{"formula": "Zn4Te3Se", "sg": "P-43m", "case": "Te 3d core level, reference: NiTe2, in space group 164", "xc": "r²SCAN", "core-level binding energy referenced to the VBM [eV]": 572.25, "chemical shift of the core level [eV]": -0.37, "initial-state contribution to the core-level shift [eV]": -1.42, "core-hole screening contribution to the binding energy shift [eV]": 1.04}
{"formula": "Cu1 S7 Si1 Tb3", "sg": "P6_3", "xc": "r²SCAN", "elastic tensor component C11 [GPa]": 138, "elastic tensor component C12 [GPa]": 44.0, "elastic tensor component C13 [GPa]": 55.9, "elastic tensor component C33 [GPa]": 101, "elastic tensor component C44 [GPa]": 41.1}
{"formula": "N1 Ta1", "sg": "I4_1md", "xc": "r²SCAN", "rms atomic displacement of tantalum per Cartesian direction at 0 K [Å]": 0.022, "rms atomic displacement of nitrogen per Cartesian direction at 0 K [Å]": 0.047}
{"formula": "Cu2 Nb8 O21", "sg": "C2/m", "xc": "r²SCAN", "vibrational Helmholtz energy A_vib at 50 K [meV atom⁻¹]": 70, "vibrational Helmholtz energy A_vib at 100 K [meV atom⁻¹]": 69, "vibrational Helmholtz energy A_vib at 200 K [meV atom⁻¹]": 61, "vibrational Helmholtz energy A_vib at 298 K [meV atom⁻¹]": 45, "vibrational Helmholtz energy A_vib at 600 K [meV atom⁻¹]": -37, "vibrational Helmholtz energy A_vib at 1000 K [meV atom⁻¹]": -201}
{"formula": "baddeleyite-type NbON", "case": "at 600 K", "xc": "r²SCAN", "ω at 50% κ_ph accumulation [cm-1]": 109, "ω at 90% κ_ph accumulation [cm-1]": 324}
{"formula": "C2 N1 Ti6", "sg": "P4_2/mnm", "xc": "r²SCAN", "rms atomic displacement of titanium per Cartesian direction at 0 K [Å]": 0.039, "rms atomic displacement of carbon per Cartesian direction at 0 K [Å]": 0.052, "rms atomic displacement of nitrogen per Cartesian direction at 0 K [Å]": 0.050}
{"formula": "Ba1 O6 Si1 Te1", "sg": "P312", "case": "at 600 K", "xc": "r²SCAN", "median mean free path Λ of thermal energy carriers [nm]": 12, "v_median of heat-carrying phonons [km s⁻¹]": 2.8, "median τ_ph (heat carriers) [ps]": 4.8}
{"formula": "Br2 Cs1 Li1", "sg": "P4/nmm", "xc": "HSE06", "optical permittivity ε_opt": 2.77, "refractive index n": 1.67, "birefringence Δn": 0.023, "sub-gap reflectivity R": 0.062, "clamped-ion polarisability [Å³ per formula unit]": 11.5}
{"formula": "Ag2 Cd1 Ge1 S4", "sg": "I-42m", "xc": "HSE06 + spin-orbit coupling", "S (undoped, τ ∝ 1/DOS, 900 K) [μV K⁻¹]": -892}
{"formula": "Al7 N8 Y1", "sg": "Cm", "case": "yttrium 3d5/2 core state", "xc": "HSE06", "core-level binding energy referenced to the VBM [eV]": 152.29}
{"formula": "MgZnHfO4", "sg": "Imma", "xc": "r²SCAN", "vibrational Helmholtz energy A_vib at 50 K [meV atom⁻¹]": 65, "vibrational Helmholtz energy A_vib at 100 K [meV atom⁻¹]": 64, "vibrational Helmholtz energy A_vib at 200 K [meV atom⁻¹]": 56, "vibrational Helmholtz energy A_vib at 298 K [meV atom⁻¹]": 40, "vibrational Helmholtz energy A_vib at 600 K [meV atom⁻¹]": -45, "vibrational Helmholtz energy A_vib at 1000 K [meV atom⁻¹]": -213}
{"formula": "Cd2 O1 S1", "sg": "I-42d", "case": "free holes", "xc": "r2SCAN + spin-orbit coupling", "remark": "The undoped crystal's own electrons and holes change the coefficient by 10 μV/K or more up to 10¹⁸ per cm³ at 600 K and up to 10¹⁹ at 900 K, and the second set's often at heavier doping and lower temperature too. Those values, of which some even have their sign reversed, hang on the gap, and on giving electrons and holes the same relaxation time. r2SCAN usually makes a gap too narrow. HSE06 gives these bands a gap of 1.33 eV", "thermopower S with 1e+18 carriers/cm³ at 600 K [μV K⁻¹]": 660, "thermopower S with 1e+19 carriers/cm³ at 600 K [μV K⁻¹]": 494, "thermopower S with 1e+20 carriers/cm³ at 600 K [μV K⁻¹]": 306, "thermopower S with 1e+21 carriers/cm³ at 600 K [μV K⁻¹]": 155}
{"formula": "Bi1 N1 O5 Sr1", "sg": "Cm", "xc": "r²SCAN", "remark": "signs depend on the cell's orientation", "r21^el [pm/V]": 0.83, "r42^el [pm/V]": 0.90, "r33^el [pm/V]": 0.22, "r23^el [pm/V]": 0.84, "r62^el [pm/V]": 0.77, "r13^el [pm/V]": 0.09}
{"formula": "Al2 N4 Sr3", "sg": "Pnna", "xc": "HSE06", "optical permittivity ε_opt": 4.78, "refractive index n": 2.19, "birefringence Δn": 0.023, "sub-gap reflectivity R": 0.139, "clamped-ion polarisability [Å³ per formula unit]": 18.8}
{"formula": "antiperovskite Sc3SnC", "xc": "PBEsol + spin-orbit coupling", "electron-phonon coupling parameter λ_ep": 0.17, "share of the total EPC constant due to the three lowest-frequency phonon branches [%]": 6, "superconducting transition temperature [K]": 0.00, "superconducting Tc from anisotropic theory [K]": 0.00, "electronic heat capacity coefficient renormalised by electron-phonon coupling [mJ/(K² mol of formula units)]": 7.1, "total DOS at the Fermi level (both spins) [per eV per atom]": 0.51}
{"formula": "Ba1 Mn1 Se3 Sr1", "sg": "Pnma", "case": "at 300 K", "xc": "r2SCAN+rVV10", "lattice thermal conductivity along the a axis [W m⁻¹ K⁻¹]": 1.0, "κ_L along b [W m⁻¹ K⁻¹]": 2.2, "κ_ph ∥ c [W m⁻¹ K⁻¹]": 1.1}